Computed values

| compound | case | method | remark | result |
|---|---|---|---|---|
| an isolated pair of neutral Mg and Lu atoms | lowest electronic state found, head-on collision, by centre-of-mass energy | scalar-relativistic r²SCAN | not checked against measurements | turning-point distance for a collision energy of 1000 eV 0.533 Å; turning-point distance for a collision energy of 3000 eV 0.3676 Å |
| free pair of neutral fluorine and thallium atoms | lowest electronic state found, head-on collision, by centre-of-mass energy | scalar-relativistic ωB97M-V | not checked against measurements | turning-point distance for a collision energy of 300 eV 0.739 Å; turning-point distance for a collision energy of 1000 eV 0.520 Å; turning-point distance for a collision energy of 3000 eV 0.3528 Å |
| free pair of neutral helium and indium atoms | lowest electronic state found, head-on collision, by centre-of-mass energy | scalar-relativistic LDA | not checked against measurements | turning-point distance for a collision energy of 1 eV 1.771 Å; turning-point distance for a collision energy of 3 eV 1.485 Å; turning-point distance for a collision energy of 10 eV 1.184 Å; turning-point distance for a collision energy of 30 eV 0.927 Å; turning-point distance for a collision energy of 100 eV 0.657 Å; turning-point distance for a collision energy of 300 eV 0.4515 Å |
| an isolated pair of neutral V and Kr atoms | lowest electronic state found, head-on collision, by centre-of-mass energy | scalar-relativistic LDA | not checked against measurements | turning-point distance for a collision energy of 1000 eV 0.557 Å; turning-point distance for a collision energy of 3000 eV 0.3867 Å |
| free pair of neutral hafnium and tantalum atoms | lowest electronic state found, head-on collision, by centre-of-mass energy | scalar-relativistic r²SCAN | not checked against measurements; lacks spin-orbit coupling, which matters here | turning-point distance for a collision energy of 1 eV 1.805 Å; turning-point distance for a collision energy of 3 eV 1.737 Å; turning-point distance for a collision energy of 10 eV 1.605 Å; turning-point distance for a collision energy of 30 eV 1.420 Å; turning-point distance for a collision energy of 100 eV 1.186 Å |
| free pair of neutral vanadium and silver atoms | lowest electronic state found, head-on collision, by centre-of-mass energy | scalar-relativistic PBE0 | not checked against measurements | turning-point distance for a collision energy of 1 eV 1.966 Å; turning-point distance for a collision energy of 3 eV 1.822 Å; turning-point distance for a collision energy of 10 eV 1.580 Å; turning-point distance for a collision energy of 30 eV 1.329 Å; turning-point distance for a collision energy of 100 eV 1.050 Å; turning-point distance for a collision energy of 300 eV 0.816 Å |
| free pair of neutral technetium and barium atoms | lowest electronic state found, head-on collision, by centre-of-mass energy | scalar-relativistic CCSD(T) | not checked against measurements; less sure, as one determinant describes the pair poorly | turning-point distance for a collision energy of 1 eV 2.009 Å; turning-point distance for a collision energy of 3 eV 1.886 Å; turning-point distance for a collision energy of 3000 eV 0.517 Å |
| free pair of neutral hydrogen and titanium atoms | lowest electronic state found, head-on collision, by centre-of-mass energy | scalar-relativistic Hartree-Fock | not checked against measurements | turning-point distance for a collision energy of 1 eV 1.284 Å; turning-point distance for a collision energy of 3 eV 1.157 Å; turning-point distance for a collision energy of 10 eV 0.907 Å; turning-point distance for a collision energy of 30 eV 0.658 Å; turning-point distance for a collision energy of 100 eV 0.441 Å; turning-point distance for a collision energy of 300 eV 0.2796 Å |